Formula & Space group & Method & Mean sound velocity (Debye average) [km s⁻¹] & Highest acoustic velocity v_max over all propagation directions [km s⁻¹] & Slowest speed of sound in any crystal direction [km s⁻¹] & Longitudinal acoustic impedance of the polycrystalline aggregate [MRayl] & Amorphous limit of the lattice thermal conductivity at 300 K from the Cahill model [W/mK] \\
\hline
LiCa2IBr2ClF & P-1 & r2SCAN+rVV10 & 1.64 & 3.72 & 1.06 & 8.8 & 0.34 \\